Simulation summary

## elpasolite Rb2NaCoF6
r2SCAN+U results
largest site-resolved magnetic moment: 3.16 μB
magnetic polarization J: 0.00 T
lowest energy among non-FM spin configurations, referenced to FM: -1 meV per magnetic atom

## Ni3ZnAl2 (P-3m1), no spin
DFT-r2SCAN results
incompressibility: 174 GPa